AgAuF4 [Fddd] | r2SCAN meta-GGA | Ag RMS displacement per axis at 0 K 0.051 Å | Au RMS displacement per axis at 0 K 0.036 Å | F RMS displacement per axis at 0 K 0.069 Å